Relaxed structures from a DFT study of Nb on Se's site in free-standing monolayer 2H-MoSe2

They can include metastable forms and reference structures, such as a clean host or a free molecule. Learned potentials proposed many of the starting structures, and made any amorphous part.

A slab (Mo36NbSe71, charge +2, net moment 1 μB), relaxed in r2SCAN+rVV10:
108
Lattice="19.822 0 0 -9.911 17.1663 0 0 0 19" pbc="T T F"
Se 0.001 1.919 7.686
Se 3.372 1.862 7.83
Se 16.452 1.863 7.828
Se -1.651 4.844 7.848
Se 1.651 4.845 7.847
Se 4.966 4.783 7.942
Se 14.858 4.783 7.941
Se -8.274 16.218 7.914
Se -4.931 16.187 7.94
Se 4.933 16.187 7.939
Se 8.276 16.217 7.913
Se 6.621 1.91 7.955
Se 9.912 1.912 7.973
Se 13.202 1.91 7.954
Se 8.266 4.776 7.976
Se 11.557 4.776 7.976
Se -3.32 7.633 7.973
Se 3.321 7.633 7.974
Se 6.614 7.639 7.986
Se 9.912 7.64 7.991
Se 13.209 7.639 7.985
Se 0 7.664 7.956
Se -4.966 10.494 7.994
Se -1.656 10.49 7.984
Se 1.657 10.49 7.984
Se 4.967 10.494 7.994
Se 8.265 10.495 7.994
Se 11.558 10.495 7.994
Se -3.305 13.338 7.979
Se 0.001 13.344 7.983
Se 3.306 13.338 7.979
Se -6.619 13.35 7.976
Se 6.62 13.35 7.975
Se 9.912 13.354 7.975
Se -1.642 16.204 7.966
Se 1.643 16.204 7.966
Mo -1.624 2.848 9.379
Mo 1.625 2.85 9.379
Mo 3.291 0.003 9.548
Mo 16.533 0.005 9.546
Mo 0 0.171 9.519
Mo 6.607 -0.002 9.611
Mo 9.912 0.002 9.629
Mo 4.924 2.866 9.576
Mo 8.254 2.864 9.63
Mo 11.569 2.865 9.629
Mo 14.9 2.866 9.574
Mo 0 5.713 9.559
Mo 3.291 5.687 9.593
Mo 6.604 5.72 9.631
Mo 9.912 5.728 9.643
Mo 13.219 5.72 9.63
Mo 16.533 5.687 9.592
Mo -1.655 8.569 9.631
Mo 1.656 8.569 9.632
Mo 4.96 8.579 9.648
Mo 14.863 8.579 9.647
Mo -3.306 11.439 9.647
Mo 0 11.436 9.644
Mo 3.306 11.439 9.647
Mo -8.271 14.342 9.617
Mo -4.964 14.307 9.626
Mo -1.657 14.303 9.636
Mo 1.658 14.303 9.635
Mo 4.964 14.307 9.625
Mo 8.272 14.341 9.616
Mo 3.305 17.165 9.61
Mo 8.26 8.587 9.653
Mo 11.564 8.587 9.653
Mo 6.62 11.456 9.651
Mo 9.911 11.459 9.651
Mo 13.203 11.455 9.651
Se 3.181 1.9 11.177
Se 16.643 1.901 11.176
Se -1.579 4.665 11.248
Se 1.582 4.668 11.247
Se 4.985 16.236 11.248
Se -8.307 16.337 11.227
Se 8.307 16.335 11.226
Se 6.567 1.912 11.26
Se 9.912 1.91 11.288
Se 13.257 1.912 11.259
Nb 0.002 2.411 11.29
Se 4.938 4.746 11.262
Se 14.886 4.746 11.26
Se 8.254 4.764 11.295
Se 11.569 4.764 11.294
Se -3.297 7.586 11.279
Se 0 7.594 11.266
Se 3.298 7.586 11.28
Se 6.605 7.619 11.306
Se 9.912 7.63 11.311
Se 13.218 7.619 11.305
Se -4.961 10.492 11.306
Se -1.652 10.474 11.3
Se 1.653 10.475 11.3
Se 4.962 10.492 11.307
Se 8.264 10.5 11.314
Se 11.559 10.5 11.314
Se -6.626 13.387 11.292
Se -3.313 13.357 11.296
Se 0.001 13.353 11.295
Se 3.314 13.358 11.295
Se 6.627 13.388 11.292
Se 9.911 13.394 11.289
Se -4.982 16.235 11.25
Se -1.659 16.219 11.286
Se 1.66 16.219 11.286

A slab (Mo36NbSe71, net moment 1 μB), relaxed in r2SCAN+rVV10:
108
Lattice="19.822 0 0 -9.911 17.1663 0 0 0 19" pbc="T T F"
Se 0 1.907 7.679
Se 16.464 1.876 7.815
Se -1.641 4.831 7.825
Se -8.201 16.189 7.826
Se 8.206 16.176 7.816
Se 3.317 1.905 7.865
Se 6.609 1.915 7.948
Se 13.207 1.916 7.94
Se 1.659 4.783 7.865
Se 4.963 4.772 7.937
Se 14.864 4.77 7.925
Se -3.308 7.636 7.939
Se 3.313 7.628 7.946
Se 0.009 7.662 7.916
Se -1.653 10.498 7.949
Se -6.604 13.343 7.938
Se -3.298 13.347 7.949
Se 3.296 13.339 7.946
Se 6.612 13.339 7.939
Se 9.912 13.346 7.923
Se -4.924 16.204 7.915
Se 1.637 16.211 7.947
Se 4.905 16.183 7.893
Se 9.909 1.913 7.963
Se 8.262 4.771 7.967
Se 11.562 4.771 7.964
Se 6.612 7.63 7.967
Se 9.912 7.629 7.972
Se 13.214 7.63 7.962
Se -4.957 10.489 7.96
Se 1.657 10.496 7.95
Se 4.96 10.485 7.962
Se 8.261 10.486 7.963
Se 11.564 10.488 7.962
Se -0.001 13.351 7.953
Se -1.645 16.214 7.951
Mo -0.018 0.053 9.373
Mo -1.614 2.82 9.372
Mo 3.306 0.011 9.524
Mo 1.565 2.813 9.459
Mo 0.013 5.719 9.524
Mo 6.587 17.151 9.501
Mo 6.605 0.002 9.597
Mo 9.91 0.002 9.614
Mo 13.216 -0.002 9.586
Mo 4.924 2.863 9.578
Mo 8.252 2.862 9.619
Mo 11.57 2.861 9.615
Mo 14.904 2.856 9.561
Mo -3.282 5.697 9.558
Mo 3.292 5.697 9.577
Mo 6.602 5.718 9.617
Mo 9.914 5.722 9.627
Mo 13.227 5.716 9.61
Mo -4.949 8.578 9.614
Mo -1.647 8.579 9.592
Mo 1.654 8.581 9.596
Mo 4.954 8.577 9.618
Mo 8.261 8.584 9.627
Mo 11.566 8.583 9.625
Mo -3.303 11.444 9.612
Mo 0.001 11.443 9.61
Mo 3.306 11.442 9.613
Mo 6.612 11.449 9.615
Mo -6.608 11.451 9.614
Mo 9.912 11.456 9.61
Mo -8.27 14.334 9.557
Mo -4.957 14.311 9.591
Mo -1.652 14.307 9.61
Mo 1.652 14.305 9.607
Mo 4.955 14.306 9.585
Mo 8.275 14.337 9.561
Se 3.178 1.902 11.189
Se 13.261 1.908 11.241
Se 16.663 1.873 11.172
Se -1.571 4.653 11.152
Se 1.588 4.666 11.189
Se 14.908 4.748 11.235
Se -3.281 7.59 11.243
Se 0.004 7.595 11.226
Se -6.631 13.39 11.243
Se 6.632 13.389 11.241
Se 9.914 13.395 11.235
Se -4.985 16.232 11.226
Se 4.977 16.223 11.217
Se -8.322 16.338 11.15
Se 8.304 16.352 11.173
Nb -0.238 1.773 11.321
Se 6.567 1.909 11.254
Se 9.912 1.907 11.273
Se 4.926 4.752 11.251
Se 8.252 4.765 11.279
Se 11.578 4.764 11.276
Se 3.287 7.595 11.253
Se 6.602 7.624 11.279
Se 9.915 7.63 11.285
Se 13.227 7.622 11.274
Se -4.954 10.491 11.27
Se -1.65 10.479 11.262
Se 1.652 10.481 11.264
Se 4.957 10.491 11.272
Se 8.264 10.504 11.275
Se 11.563 10.504 11.273
Se -3.313 13.359 11.262
Se 0.001 13.352 11.266
Se 3.314 13.357 11.26
Se -1.661 16.217 11.265
Se 1.662 16.217 11.26

A slab (Mo36NbSe71, charge +1), relaxed in r2SCAN+rVV10:
108
Lattice="19.822 0 0 -9.911 17.1663 0 0 0 19" pbc="T T F"
Se 0.001 1.911 7.678
Se 3.366 1.862 7.843
Se 16.458 1.862 7.843
Se -1.651 4.845 7.848
Se 1.653 4.845 7.848
Se -8.252 16.208 7.909
Se -4.925 16.184 7.946
Se 4.927 16.184 7.946
Se 8.253 16.208 7.909
Se 6.621 1.91 7.963
Se 9.912 1.911 7.985
Se 13.202 1.91 7.963
Se 4.963 4.778 7.954
Se 8.264 4.775 7.988
Se 11.56 4.775 7.988
Se 14.861 4.778 7.954
Se -3.317 7.636 7.981
Se 3.319 7.636 7.981
Se 6.614 7.638 7.997
Se 9.912 7.638 8.004
Se 13.21 7.638 7.997
Se 0.001 7.672 7.957
Se -4.964 10.492 8.004
Se -1.657 10.496 7.993
Se 1.659 10.496 7.993
Se 4.966 10.492 8.004
Se 8.264 10.495 8.006
Se 11.56 10.495 8.007
Se -6.618 13.35 7.99
Se -3.302 13.34 7.99
Se 0.001 13.345 7.993
Se 3.303 13.34 7.99
Se 6.62 13.35 7.989
Se 9.912 13.352 7.982
Se -1.642 16.206 7.98
Se 1.644 16.206 7.98
Mo -1.606 2.846 9.387
Mo 1.608 2.846 9.387
Mo 0.001 0.146 9.503
Mo 0.001 5.714 9.549
Mo 6.604 0.001 9.62
Mo 9.912 0.001 9.641
Mo 13.219 0.001 9.62
Mo 4.927 2.859 9.583
Mo 8.254 2.863 9.639
Mo 11.57 2.863 9.639
Mo 14.897 2.859 9.583
Mo -3.282 5.691 9.597
Mo 3.284 5.691 9.597
Mo 6.601 5.72 9.64
Mo 13.223 5.72 9.64
Mo -1.653 8.575 9.636
Mo 1.655 8.574 9.636
Mo -8.278 14.342 9.623
Mo -4.959 14.308 9.635
Mo -1.653 14.304 9.647
Mo 1.655 14.304 9.647
Mo 4.961 14.308 9.635
Mo 8.28 14.342 9.623
Mo -6.61 17.161 9.552
Mo 6.612 17.161 9.552
Mo 9.912 5.725 9.653
Mo 4.958 8.578 9.656
Mo 8.261 8.586 9.664
Mo 11.563 8.586 9.664
Mo 14.866 8.578 9.656
Mo -3.306 11.441 9.657
Mo 0.001 11.438 9.652
Mo 3.308 11.441 9.657
Mo -6.614 11.454 9.662
Mo 6.616 11.454 9.661
Mo 9.912 11.458 9.661
Se 3.178 1.9 11.179
Se 16.646 1.9 11.179
Se -1.572 4.656 11.228
Se 1.574 4.656 11.228
Se -8.303 16.339 11.23
Se 8.305 16.339 11.23
Se 6.566 1.913 11.27
Se 9.912 1.91 11.297
Se 13.257 1.913 11.27
Nb 0.001 2.219 11.262
Se 4.929 4.744 11.264
Se 14.895 4.743 11.264
Se 8.251 4.764 11.302
Se 11.573 4.764 11.302
Se -3.29 7.585 11.285
Se 0.001 7.589 11.263
Se 3.292 7.585 11.285
Se 6.603 7.619 11.313
Se 9.912 7.627 11.32
Se 13.22 7.619 11.313
Se -4.958 10.49 11.315
Se -1.652 10.476 11.307
Se 1.653 10.476 11.307
Se 4.96 10.49 11.315
Se 8.262 10.5 11.322
Se 11.561 10.5 11.322
Se -6.628 13.39 11.296
Se -3.311 13.358 11.305
Se 0.001 13.352 11.305
Se 3.313 13.358 11.304
Se 6.63 13.39 11.296
Se 9.912 13.393 11.298
Se -4.98 16.234 11.259
Se -1.661 16.221 11.294
Se 1.662 16.221 11.294
Se 4.982 16.233 11.259

A slab (Mo36NbSe71, charge +1), relaxed in r2SCAN+rVV10:
108
Lattice="19.822 0 0 -9.911 17.1663 0 0 0 19" pbc="T T F"
Se 0.001 1.907 7.669
Se 3.358 1.873 7.862
Se 16.478 1.883 7.876
Se -1.652 4.817 7.877
Se 1.649 4.832 7.862
Se -8.21 16.185 7.871
Se 8.21 16.186 7.867
Se 6.619 1.914 7.983
Se 9.913 1.913 8.006
Se 13.208 1.915 7.985
Se 4.965 4.773 7.965
Se 8.266 4.772 8.005
Se 11.562 4.772 8.008
Se 14.861 4.773 7.974
Se -3.314 7.63 7.989
Se 3.315 7.636 7.98
Se 6.614 7.632 8.003
Se 9.914 7.629 8.014
Se 13.212 7.63 8.01
Se -0.003 7.674 7.954
Se -4.961 10.486 8.01
Se -1.659 10.499 7.997
Se 1.655 10.5 7.993
Se 4.961 10.488 8.003
Se 8.262 10.486 8.005
Se 11.564 10.485 8.008
Se -6.61 13.34 7.988
Se -3.3 13.342 7.998
Se 3.297 13.343 7.992
Se 6.609 13.34 7.981
Se 9.913 13.343 7.97
Se -0.002 13.351 8.001
Se -4.917 16.188 7.956
Se -1.642 16.212 7.995
Se 1.641 16.212 7.994
Se 4.917 16.191 7.951
Mo 0.001 0.086 9.426
Mo -1.567 2.813 9.44
Mo 1.588 2.823 9.412
Mo 3.301 0 9.551
Mo 6.603 0.003 9.637
Mo 13.219 0.002 9.635
Mo 16.519 0 9.55
Mo 4.92 2.858 9.602
Mo 14.903 2.858 9.609
Mo -3.282 5.69 9.612
Mo -0.002 5.721 9.552
Mo 3.285 5.694 9.6
Mo -1.652 8.577 9.639
Mo 1.652 8.578 9.634
Mo -8.276 14.339 9.609
Mo -4.961 14.308 9.64
Mo 4.96 14.307 9.633
Mo 8.275 14.336 9.603
Mo 9.911 0.003 9.659
Mo 8.253 2.864 9.659
Mo 11.572 2.863 9.661
Mo 6.6 5.717 9.652
Mo 9.912 5.722 9.67
Mo 13.224 5.717 9.659
Mo 4.955 8.576 9.657
Mo 8.261 8.583 9.669
Mo 11.563 8.583 9.672
Mo 14.869 8.574 9.665
Mo -3.307 11.442 9.663
Mo -0.001 11.441 9.657
Mo 3.307 11.442 9.657
Mo 6.613 11.449 9.658
Mo 13.209 11.449 9.664
Mo 9.912 11.454 9.656
Mo -1.655 14.306 9.657
Mo 1.653 14.306 9.655
Se 3.17 1.894 11.21
Se 16.653 1.889 11.212
Se -1.567 4.658 11.22
Se 1.575 4.66 11.205
Se -8.314 16.342 11.218
Se 8.313 16.335 11.205
Nb 0.054 1.906 11.257
Se 6.562 1.914 11.289
Se 9.911 1.91 11.317
Se 13.26 1.91 11.291
Se 4.921 4.75 11.277
Se 14.902 4.746 11.286
Se 8.248 4.766 11.32
Se 11.574 4.765 11.323
Se -3.284 7.587 11.295
Se 0.002 7.592 11.265
Se 3.287 7.588 11.287
Se 6.6 7.621 11.318
Se 9.91 7.629 11.331
Se 13.222 7.621 11.325
Se -4.958 10.489 11.321
Se -1.651 10.477 11.312
Se 1.653 10.477 11.308
Se 4.958 10.489 11.314
Se 8.261 10.501 11.32
Se 11.559 10.501 11.324
Se -6.635 13.389 11.293
Se -3.315 13.358 11.312
Se 0 13.352 11.313
Se 3.316 13.357 11.307
Se 6.633 13.388 11.287
Se 9.909 13.392 11.282
Se -4.988 16.233 11.266
Se -1.663 16.22 11.31
Se 1.663 16.219 11.308
Se 4.987 16.23 11.263

A slab (Mo36NbSe71, charge +1, net moment 2 μB), relaxed in r2SCAN+rVV10:
108
Lattice="19.822 0 0 -9.911 17.1663 0 0 0 19" pbc="T T F"
Se 0.001 1.914 7.643
Se 3.354 1.875 7.764
Se 16.471 1.88 7.766
Se -1.656 4.815 7.779
Se 1.656 4.824 7.77
Se -0.001 7.67 7.841
Se -8.269 16.206 7.803
Se 8.272 16.207 7.801
Se 6.613 1.914 7.882
Se 9.911 1.913 7.898
Se 13.208 1.914 7.881
Se 4.964 4.772 7.866
Se 8.264 4.77 7.9
Se 11.561 4.771 7.9
Se 14.861 4.774 7.869
Se -3.319 7.622 7.883
Se 3.32 7.626 7.878
Se 6.614 7.629 7.897
Se 9.912 7.629 7.905
Se 13.21 7.629 7.9
Se -4.963 10.487 7.896
Se -1.659 10.495 7.884
Se 1.658 10.496 7.882
Se 4.964 10.489 7.893
Se 8.262 10.486 7.896
Se 11.561 10.486 7.897
Se -6.614 13.345 7.876
Se -3.304 13.345 7.885
Se 3.304 13.346 7.883
Se 6.616 13.347 7.875
Se 9.912 13.343 7.87
Se 0 13.351 7.887
Se -4.94 16.195 7.857
Se -1.647 16.213 7.885
Se 1.647 16.213 7.884
Se 4.941 16.197 7.855
Mo -1.612 2.833 9.334
Mo 1.617 2.844 9.325
Mo -0.001 0.104 9.403
Mo 3.279 0.011 9.465
Mo 6.599 0.001 9.531
Mo 9.911 0.001 9.548
Mo 13.223 0.001 9.529
Mo 16.543 0.013 9.463
Mo 4.916 2.861 9.508
Mo 14.904 2.86 9.508
Mo 0 5.734 9.457
Mo 3.296 5.69 9.508
Mo 16.53 5.687 9.514
Mo -1.652 8.573 9.528
Mo 1.652 8.574 9.525
Mo 4.958 8.579 9.55
Mo -3.308 11.442 9.548
Mo 0 11.44 9.541
Mo 3.309 11.443 9.545
Mo 6.615 11.451 9.549
Mo 9.911 11.45 9.548
Mo -8.273 14.331 9.512
Mo -4.965 14.305 9.531
Mo -1.655 14.305 9.544
Mo 1.656 14.306 9.542
Mo 4.966 14.306 9.529
Mo 8.274 14.333 9.512
Mo 8.252 2.862 9.554
Mo 11.57 2.862 9.554
Mo 6.601 5.717 9.55
Mo 9.911 5.723 9.563
Mo 13.222 5.717 9.553
Mo 8.26 8.583 9.56
Mo 11.563 8.583 9.562
Mo 14.866 8.576 9.554
Mo 13.208 11.45 9.551
Se 3.163 1.894 11.117
Se 16.652 1.894 11.117
Se 1.569 4.683 11.144
Se -8.32 16.314 11.122
Se 8.319 16.317 11.122
Se 6.564 1.909 11.185
Se 9.911 1.905 11.209
Se 13.257 1.907 11.185
Se -1.561 4.672 11.151
Se 4.932 4.749 11.184
Se 14.89 4.746 11.186
Se 8.252 4.765 11.215
Se 11.57 4.764 11.216
Se -3.29 7.594 11.185
Se 0.001 7.607 11.164
Se 3.293 7.596 11.18
Se 6.602 7.624 11.213
Se 9.911 7.631 11.222
Se 13.22 7.624 11.216
Se -4.958 10.492 11.208
Se -1.652 10.478 11.196
Se 1.654 10.478 11.194
Se 4.959 10.493 11.205
Se 8.262 10.501 11.212
Se 11.56 10.501 11.213
Se -6.63 13.381 11.19
Se -3.314 13.357 11.198
Se 0.001 13.35 11.199
Se 3.315 13.357 11.196
Se 6.63 13.383 11.188
Se 9.911 13.383 11.184
Se -4.995 16.229 11.161
Se -1.664 16.216 11.199
Se 1.664 16.216 11.198
Se 4.995 16.23 11.159
Nb 0.026 2.436 11.357

A slab (Mo36NbSe71, charge +1), relaxed in HSE06:
108
Lattice="19.6876 0 0 -9.8438 17.05 0 0 0 19" pbc="T T F"
Se 0 1.894 7.682
Se 3.332 1.864 7.872
Se 16.366 1.87 7.882
Se -1.64 4.783 7.883
Se 1.638 4.795 7.871
Se -8.154 16.076 7.875
Se 8.154 16.077 7.874
Se 6.57 1.903 7.989
Se 9.845 1.901 8.009
Se 13.121 1.903 7.99
Se 4.93 4.74 7.974
Se 8.208 4.739 8.008
Se 11.483 4.739 8.01
Se 14.76 4.74 7.978
Se -3.291 7.577 7.991
Se -0.002 7.62 7.958
Se 3.292 7.581 7.986
Se 6.568 7.579 8.007
Se 9.845 7.577 8.015
Se 13.122 7.578 8.01
Se -4.927 10.415 8.01
Se -1.646 10.427 7.997
Se 1.645 10.428 7.996
Se 4.927 10.417 8.006
Se 8.205 10.415 8.007
Se 11.484 10.415 8.009
Se -6.567 13.251 7.99
Se -3.277 13.252 7.998
Se -0.001 13.261 8.002
Se 3.276 13.253 7.995
Se 6.566 13.251 7.987
Se 9.845 13.253 7.975
Se -4.885 16.081 7.959
Se -1.631 16.103 7.997
Se 1.631 16.103 7.997
Se 4.885 16.083 7.957
Mo 0.002 0.083 9.426
Mo -1.558 2.794 9.441
Mo 1.573 2.801 9.42
Mo 3.279 0.001 9.55
Mo 6.558 0.003 9.633
Mo 13.13 0.002 9.633
Mo 16.407 0.001 9.551
Mo 4.885 2.841 9.605
Mo 14.803 2.841 9.609
Mo -3.262 5.651 9.61
Mo -0.001 5.682 9.551
Mo 3.263 5.653 9.603
Mo -1.64 8.52 9.634
Mo 1.641 8.52 9.631
Mo -8.221 14.241 9.607
Mo -4.927 14.211 9.634
Mo 1.642 14.21 9.65
Mo 4.926 14.211 9.631
Mo 8.22 14.239 9.604
Mo 9.844 0.004 9.654
Mo 8.196 2.844 9.656
Mo 11.493 2.844 9.657
Mo 6.555 5.678 9.65
Mo 9.844 5.684 9.665
Mo 13.134 5.678 9.654
Mo 4.921 8.517 9.654
Mo 8.204 8.525 9.664
Mo 11.485 8.525 9.665
Mo 14.768 8.517 9.658
Mo -3.284 11.365 9.655
Mo 0 11.364 9.65
Mo 3.284 11.365 9.652
Mo 6.569 11.372 9.654
Mo 9.844 11.376 9.651
Mo 13.119 11.372 9.657
Mo -1.643 14.21 9.651
Se 3.148 1.878 11.206
Se 16.538 1.875 11.208
Se -1.557 4.63 11.21
Se 1.561 4.63 11.201
Se -8.255 16.228 11.209
Se 8.255 16.225 11.201
Nb 0.043 1.883 11.263
Se 6.519 1.9 11.28
Se 9.844 1.897 11.306
Se 13.168 1.898 11.281
Se 4.89 4.719 11.272
Se 8.193 4.734 11.309
Se 11.494 4.733 11.311
Se 14.798 4.717 11.278
Se -3.263 7.538 11.282
Se 0.001 7.543 11.255
Se 3.264 7.538 11.278
Se 6.555 7.571 11.308
Se 9.844 7.578 11.318
Se 13.132 7.57 11.311
Se -4.924 10.418 11.306
Se -1.641 10.407 11.298
Se 1.641 10.407 11.296
Se 4.924 10.418 11.303
Se 8.206 10.429 11.308
Se 11.481 10.429 11.31
Se -6.589 13.297 11.281
Se -3.292 13.267 11.298
Se 0 13.261 11.3
Se 3.292 13.267 11.296
Se 6.588 13.296 11.278
Se 9.842 13.298 11.273
Se -4.952 16.121 11.255
Se -1.651 16.109 11.297
Se 1.651 16.109 11.297
Se 4.952 16.119 11.255

A slab (Mo36NbSe71, net moment 1 μB), relaxed in HSE06:
108
Lattice="19.6876 0 0 -9.8438 17.05 0 0 0 19" pbc="T T F"
Se -0.005 1.892 7.681
Se 16.347 1.866 7.8
Se -1.63 4.799 7.812
Se -8.143 16.081 7.812
Se 8.149 16.065 7.8
Se 3.289 1.896 7.858
Se 6.561 1.903 7.931
Se 9.84 1.901 7.944
Se 13.118 1.905 7.924
Se 1.645 4.742 7.858
Se 4.927 4.739 7.923
Se 8.204 4.739 7.948
Se 11.481 4.739 7.943
Se 14.762 4.738 7.909
Se -3.286 7.584 7.92
Se 0.009 7.607 7.9
Se 3.288 7.572 7.931
Se 6.565 7.577 7.948
Se 13.124 7.579 7.942
Se -4.923 10.419 7.939
Se -1.641 10.427 7.929
Se 1.646 10.424 7.932
Se 4.926 10.413 7.944
Se 8.204 10.415 7.943
Se 11.485 10.417 7.942
Se 3.275 13.25 7.928
Se 6.569 13.249 7.924
Se -6.559 13.254 7.92
Se -3.275 13.257 7.929
Se 0 13.261 7.934
Se 9.844 13.257 7.909
Se -4.892 16.096 7.9
Se -1.634 16.105 7.932
Se 1.628 16.103 7.928
Se 4.877 16.077 7.882
Se 9.844 7.577 7.951
Mo -0.023 0.039 9.353
Mo -1.619 2.801 9.354
Mo 3.285 0.012 9.504
Mo 1.551 2.79 9.452
Mo 14.8 2.841 9.542
Mo -3.264 5.661 9.536
Mo 0.013 5.68 9.505
Mo -8.214 14.234 9.536
Mo 8.22 14.239 9.541
Mo 6.548 17.041 9.481
Mo 6.561 0.002 9.572
Mo 9.843 0.002 9.587
Mo 13.126 0 9.562
Mo 4.891 2.844 9.558
Mo 8.195 2.843 9.593
Mo 11.49 2.844 9.59
Mo 3.268 5.656 9.558
Mo 6.557 5.68 9.593
Mo 9.845 5.684 9.6
Mo 13.135 5.678 9.584
Mo -4.916 8.521 9.586
Mo -1.636 8.521 9.566
Mo 1.642 8.522 9.572
Mo 4.92 8.518 9.593
Mo 8.204 8.526 9.6
Mo 11.486 8.526 9.596
Mo -6.563 11.374 9.586
Mo -3.28 11.367 9.584
Mo 0.002 11.366 9.583
Mo 3.283 11.365 9.587
Mo 6.567 11.37 9.59
Mo 9.844 11.377 9.584
Mo -4.923 14.214 9.566
Mo -1.64 14.21 9.583
Mo 1.642 14.209 9.581
Mo 4.923 14.209 9.562
Se -1.566 4.627 11.122
Se -8.261 16.222 11.122
Se 3.164 1.888 11.165
Se 6.525 1.896 11.223
Se 9.844 1.895 11.239
Se 13.166 1.897 11.211
Se 16.542 1.862 11.153
Se 1.576 4.638 11.165
Se 4.895 4.72 11.223
Se 8.196 4.733 11.246
Se 11.497 4.734 11.242
Se 14.802 4.721 11.205
Se -3.261 7.542 11.211
Se 0.002 7.546 11.196
Se 3.264 7.545 11.223
Se 6.557 7.573 11.246
Se 9.847 7.579 11.25
Se 13.136 7.572 11.239
Se -4.92 10.42 11.235
Se -1.639 10.409 11.228
Se 1.641 10.411 11.232
Se 4.923 10.419 11.239
Se 8.208 10.431 11.242
Se 11.485 10.432 11.239
Se -6.583 13.297 11.211
Se -3.289 13.268 11.228
Se 0.001 13.262 11.232
Se 3.291 13.267 11.228
Se 6.586 13.295 11.211
Se 9.849 13.3 11.205
Se -4.949 16.12 11.196
Se -1.648 16.107 11.232
Se 1.651 16.108 11.228
Se 4.944 16.115 11.186
Se 8.244 16.237 11.153
Nb -0.283 1.729 11.319

A slab (Mo36NbSe71, charge -1), relaxed in r2SCAN+rVV10:
108
Lattice="19.822 0 0 -9.911 17.1663 0 0 0 19" pbc="T T F"
Se 1.679 4.975 7.724
Se 8.084 16.083 7.719
Se 3.394 1.885 7.868
Se 13.234 1.904 7.947
Se 16.552 1.878 7.904
Se -1.612 4.751 7.903
Se 4.985 4.79 7.909
Se 8.295 4.762 7.943
Se -3.292 7.614 7.948
Se 6.629 7.635 7.912
Se 9.944 7.612 7.943
Se -0.015 7.686 7.908
Se 3.32 7.72 7.872
Se -1.675 10.512 7.944
Se 1.622 10.53 7.91
Se 4.934 10.501 7.897
Se 8.266 10.471 7.912
Se 11.586 10.467 7.944
Se 6.535 13.291 7.873
Se 9.906 13.321 7.91
Se -0.037 13.371 7.945
Se 3.252 13.355 7.91
Se -8.2 16.159 7.877
Se 1.621 16.219 7.943
Se 4.894 16.193 7.908
Se 6.631 1.92 7.955
Se 9.929 1.91 7.964
Se 14.914 4.741 7.966
Se 11.602 4.755 7.961
Se 13.246 7.604 7.961
Se -4.951 10.476 7.965
Se -6.61 13.331 7.956
Se -3.326 13.36 7.967
Se -4.948 16.21 7.956
Se -1.668 16.226 7.966
Se 0.125 1.835 8.085
Mo 1.865 3.161 9.407
Mo 9.735 16.835 9.41
Mo 0.053 5.758 9.528
Mo 3.315 5.828 9.515
Mo 8.17 14.243 9.516
Mo 6.598 17.095 9.528
Mo 3.325 -0.001 9.6
Mo 6.595 0.013 9.622
Mo 9.903 0.003 9.619
Mo -1.613 2.839 9.556
Mo 14.915 2.813 9.596
Mo 4.964 2.884 9.579
Mo 8.277 2.868 9.615
Mo 11.592 2.851 9.619
Mo -3.238 5.703 9.596
Mo 6.63 5.736 9.573
Mo 9.939 5.713 9.607
Mo 13.254 5.7 9.619
Mo -4.933 8.564 9.619
Mo -1.654 8.602 9.593
Mo 1.659 8.626 9.556
Mo 4.963 8.611 9.557
Mo 8.273 8.577 9.577
Mo 11.586 8.566 9.607
Mo -3.312 11.449 9.619
Mo 6.585 11.422 9.557
Mo 9.909 11.421 9.574
Mo 13.216 11.429 9.616
Mo -0.018 11.462 9.595
Mo 3.283 11.454 9.568
Mo -4.976 14.313 9.623
Mo -1.673 14.317 9.62
Mo 1.626 14.309 9.595
Mo 4.918 14.275 9.556
Mo 11.543 14.293 9.58
Mo 3.284 17.157 9.593
Nb 0.559 1.578 10.819
Se 16.637 1.831 11.227
Se 3.242 1.949 11.231
Se -1.528 4.701 11.228
Se 4.943 4.825 11.199
Se 1.693 4.864 11.203
Se 0.021 7.643 11.21
Se 6.609 7.643 11.224
Se 3.314 7.68 11.214
Se 1.645 10.505 11.235
Se 4.942 10.497 11.223
Se 8.248 10.484 11.225
Se 3.285 13.346 11.236
Se 6.565 13.315 11.214
Se 9.854 13.338 11.2
Se 8.187 16.126 11.21
Se 4.949 16.185 11.212
Se -8.327 16.26 11.225
Se 6.597 1.939 11.262
Se 9.926 1.912 11.274
Se 13.258 1.886 11.264
Se 14.936 4.728 11.251
Se 8.265 4.784 11.255
Se 11.593 4.759 11.272
Se -3.264 7.602 11.264
Se 9.919 7.626 11.252
Se 13.238 7.609 11.273
Se -4.953 10.477 11.275
Se -1.651 10.495 11.263
Se 11.552 10.481 11.256
Se -6.643 13.351 11.263
Se -3.323 13.357 11.278
Se -0.014 13.358 11.262
Se -4.97 16.224 11.281
Se -1.665 16.226 11.278
Se 1.646 16.207 11.263
